Simulation summary

At the DFT-r2SCAN level, cubic Ni7GeSi16 (space group Fm-3m) shows an enthalpy of formation of -0.17 eV atom⁻¹. According to DFT-r2SCAN, the cubic dititanium carbide(100) surface (remark: on (100), with the saddle 0.24 eV below the gas) has a r²SCAN barrier height Eb for dissociative chemisorption of gaseous NH3 of 0.00 eV. At the DD-RSH-CAM with spin-orbit coupling level, tetragonal cesium magnesium tin telluride Cs2MgSnTe4 (space group I-42m) shows a theoretical DD-RSH-CAM direct–fundamental gap difference Eg,dir − Eg of 0.62 eV. According to DFT-HSE06, trigonal strontium bismuth oxide SrBi2O6 (space group P-31m) has a total magnetic moment per atom of 0.00 μ_B/atom. At the DFT-r2SCAN level, the monoclinic GeMo2O8(010) surface (space group P2/c) shows an ionization potential of 8.90 eV. At the r2SCAN+D4 level, triclinic Si4SeS3 (space group P-1) shows a cell volume per atom of 20.1 Å³ per atom. According to G0W0 with the Bethe-Salpeter equation (from r2SCAN), monoclinic titanium(IV) nitrate (Ti(NO3)4) (space group P2_1/c) has a theoretical G0W0+BSE optical gap of 3.47 eV, a lowest zero-momentum exciton energy EX (G0W0/BSE) of 3.48 eV and a theoretical Eb of the optical-gap exciton of 2.63 eV. At the DFT-r2SCAN level, the orthorhombic hafnium vanadium arsenide HfVAs(001) surface (space group Pnma) shows a surface energy γ of 2.06 J m-2. According to DFT-HSE06, monoclinic yttrium metaborate (YB3O6) (space group C2/c) has a theoretical energy band gap of 7.49 eV. At the DFT-r2SCAN level, cubic Ca48SnGe7O64 (space group Fm-3m) shows a ρ of 3.56 g/cm³, an energy above the lowest-energy combination of other phases of 63 meV/atom and an atomisation energy per atom of 5.56 eV atom⁻¹. According to DFT-r2SCAN, the hexagonal bismuth cadmium oxide Bi3Cd5O12(11-20) surface (space group P-62m) has a surface energy γ of 0.77 J m-2. At the r2SCAN+rVV10 level, Mo3ReSb4O4F36 (space group P1) (remark: the magnetic order is undecided) shows a total magnetic moment per atom of 0.02 μ_B/atom. According to the study of adsorption in HSE06+D4 (starting from r2SCAN+rVV10's structures), the orthorhombic SbAsSe3(001) surface (space group Pnma) has a CO adsorption energy (HSE06+D4) of -0.20 eV. According to DFT-r2SCAN, Er2CuAl (space group P4/mmm) has a compression modulus of 75 GPa. According to DFT-r2SCAN, tetragonal cesium lithium selenide CsLiSe (space group P4/nmm) has an enthalpy of formation of -1.38 eV atom⁻¹. At the DFT-HSE06 level, LiScGeO4 (space group Pnma) shows a theoretical energy band gap of 5.93 eV. At the DFT-r2SCAN level, the cubic Li-Ga compound LiGa(210) surface (space group Fd-3m) shows a work function Φ of 3.68 eV. At the DFT-r2SCAN level, the (10-10) surface of Co3Te8 (space group R-3) (remark: on (10−10), next to Co and Te) shows a r²SCAN barrier height Eb for dissociative chemisorption of gaseous H2 of 0.602 eV, an EFS(H2 dissociation, adjacent fragments, r²SCAN) of 0.56 eV and a r2SCAN saddle-point energy for H2 dissociation of 0.60 eV. According to r2SCAN+rVV10, tetragonal Cu2MgSiTe4 (space group I-42m) has a maximum eigenvalue of the hole effective-mass tensor of 0.55 m0, an energy separation between the highest and second-highest valence bands at the VBM k-point of 0.00 eV, a smallest energy separation to the next band among states near the valence band maximum of 0.00 eV and an energy separation between the VBM and the opposite-spin valence band edge of 0.00 eV. At the DFT-r2SCAN level, Ni5Al3 (space group Cmmm) shows a theoretical energy band gap of 0.00 eV. At the a hydrogen-like model (on r2SCAN+rVV10's band mass) level, interstitial Zn in CuCd2GaSe4 (space group I-42m) (remark: a hydrogen-like estimate) shows a donor depth below Ec of 0.01 eV and a min(ET − EV, EC − ET) for the deepest defect level of 0.04 eV. At the r2SCAN+rVV10 level, triclinic mercury indium tungsten selenide Hg7In32WSe24 (space group P1) (remark: the magnetic order is undecided) shows a total magnetic moment per atom of 0.00 μ_B/atom. At the r2SCAN+rVV10 level, orthorhombic Sc-Cu-Al compound Sc6Cu2Al (space group Immm) shows a ρ of 3.84 g/cm³, an energy above the lowest-energy combination of other phases of 32 meV/atom, an atomisation energy per atom of 4.37 eV atom⁻¹ and a Fermi-level density of states of 0.79 per eV per atom. At the DFT-r2SCAN level, the triclinic Zn12SnGe5O24(01-1) surface (space group P1) shows a surface energy γ of 1.08 J m-2.